## α-cristobalite SiO2(101) with 4.9 single silanols per nm², band of the bend of OH bonded to Si (the lower in wavenumber of 2 such; 3 modes per cell) at the reacting site after the step In-O-H* + HfCl4 → In-O-HfCl3* + HCl (earlier: InMe3 binds at O-H and loses Me as CH4, then H2O replaces the grafted group's Me with OH, releasing CH4 (twice)), 1.6 nm² cell
r2SCAN+rVV10 results
remark: not checked against measurements; the product may have lower forms
out-of-plane IR intensity per cell: 110 km/mol